DFT results

crystal  symmetry  system  method  volume [Å³/atom]
rhombohedral Al5In2As7  R3m  -  r²SCAN  24
NbNi2  P6/mmm  -  r²SCAN  13
monoclinic Cd6Te5Se  Cm  +1.5% equibiaxial strain in (010)  PBEsol  34
SrCaPt2Ge2Si4  Amm2  -  MACE-MPA-0 (machine-learned potential)  19